Computed values

With EAM (force field), we obtain for tetragonal WFePt$_{2}$ [I4/mmm] a bulk modulus of 235 GPa.

With MEAM (force field), we obtain for rhombohedral Co$_{5}$Pd$_{3}$ [R3m] a bulk modulus of 225 GPa.

Calculations on monoclinic AuHgS [C2/m] with MACE-MPA-0 (machine-learned potential) yield a bulk modulus of 26 GPa.

Calculations on K2In2IBr5 [P1] with PET-OMAD-S+D3(BJ) (machine-learned potential) (remark: doubtful: it relaxed to a cell whose proportions differ from the given one's by over 8%) yield a bulk modulus of 19 GPa.

Calculations on tetragonal ordered MgSe$_{0.25}$S$_{0.25}$Te$_{0.5}$ [I$\bar{4}$] with PET-OMat-S (machine-learned potential) yield a bulk modulus of 40 GPa.

Calculations on monoclinic SnGe$_{5}$Se$_{3}$TeS$_{2}$ [Cm] with PET-OMat-S (machine-learned potential) yield a bulk modulus of 31 GPa.

Calculations on orthorhombic W$_{2}$Co$_{2}$Cu$_{3}$Ni [Fmmm] with DFT-PBEsol yield a bulk modulus of 242 GPa.

Calculations on monoclinic ordered ZrTe$_{1.5}$Se$_{0.5}$ [Cm] with DFT-PBEsol yield a bulk modulus of 74 GPa.

Calculations on monoclinic InBiTe$_{2}$ [Cm] with DFT-PBEsol yield a bulk modulus of 31 GPa.

Calculations on Rb4Na2BiAs [C2/m] with DFT-PBEsol yield a bulk modulus of 13 GPa.

With DFT-PBEsol, we obtain for triclinic ordered CsTiTe$_{1.5}$Se$_{0.5}$ [P1] a bulk modulus of 13 GPa.

With EAM (force field), we obtain for monoclinic W$_{7}$Mo$_{5}$ [C2/m] a bulk modulus of 291 GPa.

Calculations on monoclinic ordered Ba$_{0.25}$Sr$_{0.75}$CaSn [Pm] with PET-MAD-S 1.6 (machine-learned potential) yield a bulk modulus of 30 GPa.

With MACE-MPA-0 (machine-learned potential), we obtain for rhombohedral ordered ScInTe$_{1.75}$Se$_{0.25}$ [R3m] a bulk modulus of 28 GPa.

With PET-OMat-S (machine-learned potential), we obtain for TiNiAl6 [C2/m] a bulk modulus of 104 GPa.

With PET-OMat-S (machine-learned potential), we obtain for tetragonal Fe$_{13}$CoIr$_{2}$ [P4/mmm] a bulk modulus of 154 GPa.

Calculations on tetragonal Y$_{3}$Au$_{2}$Al [P4/mmm] with hybrid DFT (HSE06) yield a bulk modulus of 79 GPa.

Calculations on tetragonal CaZrP [P4/nmm] with PET-OMAD-S (machine-learned potential) yield a bulk modulus of 67 GPa.

With DFT-PBEsol, we obtain for monoclinic Li$_{2}$MgZrSeS$_{3}$ [Pm] a bulk modulus of 54 GPa.

Calculations on tetragonal Zr$_{2}$ScFe$_{2}$Cu [I4mm] with SevenNet-0 (machine-learned potential) yield a bulk modulus of 127 GPa.

Calculations on monoclinic Cu$_{2}$Ag$_{4}$Au$_{2}$Al [Cm] with EAM (force field) yield a bulk modulus of 132 GPa.

With PET-MAD-S 1.6 (machine-learned potential), we obtain for tetragonal CaRuB [P4/nmm] a bulk modulus of 48 GPa.

With PET-OMat-S (machine-learned potential), we obtain for tetragonal Nb$_{4}$Pt$_{5}$ [I4/mmm] a bulk modulus of 217 GPa.

Calculations on orthorhombic ordered In$_{0.75}$Ga$_{0.25}$As$_{0.5}$Sb$_{0.5}$ [Amm2] with PET-MAD-S 1.6+D3(BJ) (machine-learned potential) yield a bulk modulus of 52 GPa.

Calculations on orthorhombic Cd$_{2}$ZnS$_{2}$Te [Imm2] with DFT-PBEsol yield a bulk modulus of 57 GPa.

Calculations on monoclinic TiTa$_{2}$Se$_{4}$ [C2/m] with DFT-PBEsol yield a bulk modulus of 97 GPa.

Calculations on cubic Be$_{2}$C [Fm$\bar{3}$m] with AFQMC yield a bulk modulus of 209 GPa.

Calculations on MgIn2As2 [P63/mmc] with DFT-PBEsol yield a bulk modulus of 53 GPa.

With DFT-PBEsol, we obtain for monoclinic Ba$_{2}$CP$_{2}$Br$_{2}$ [C2/m] a bulk modulus of 28 GPa.

With PET-OMat-S (machine-learned potential), we obtain for CdPbAsSb [Cm] a bulk modulus of 34 GPa.

Calculations on tetragonal Li$_{2}$RaGeSe$_{4}$ [I$\bar{4}$2m] with PET-MAD-S 1.6 (machine-learned potential) yield a bulk modulus of 40 GPa.

With optPBE-vdW, we obtain for cubic Ti$_{4}$N [Pm$\bar{3}$m] a bulk modulus of 156 GPa.